Computed values

Within HSE06 hybrid DFT, magnesium cyanamide (MgCN2) (#12) is found to have a calculated energy gap of 5.05 eV. Ag2InO4 (#88) was studied in BEEF-vdW, where its calculated energy gap equals 0.00 eV. MoPd2 (I4/mmm) (on the lattice of TaPd2) was studied in HSE06 hybrid DFT, where its calculated energy gap equals 0.00 eV. Within r2SCAN+rVV10, Ti3S (R-3c) is found to have a calculated energy gap of 0.00 eV. As measured, Ti3S (phase not stated) has a band gap of 0 eV (metallic, no gap). Cu2CdSiSSe3 (#8) was studied in HSE06 hybrid DFT, where its calculated energy gap equals 1.69 eV. Within HISS+SOC, Cs2Li4PSb (#25) is found to have a calculated energy gap of 1.44 eV. Ba2V2Se2OF2 (I4/mmm) (+0.75% uniaxial strain along [100]) was studied in HSE06 hybrid DFT (remark: not the ground state), where its calculated energy gap equals 1.66 eV. TeAsCl (#186) was studied in DD-r2SCANH, where its calculated energy gap equals 1.81 eV. Ca6Se3O2 (#12) (-0.5% biaxial strain in the (001) plane) was studied in LAK, where its calculated energy gap equals 0.49 eV. TiCoAl2 (#123) was studied in DFT (PBEsol), where its calculated energy gap equals 0.00 eV. Within SCAN+rVV10, Mg4ZnTe5 (#119) is found to have a calculated energy gap of 2.41 eV. Within HSE06 hybrid DFT, Y2VSbO8 (#119) (on the lattice of Y2VAsO8) is found to have a calculated energy gap of 5.35 eV.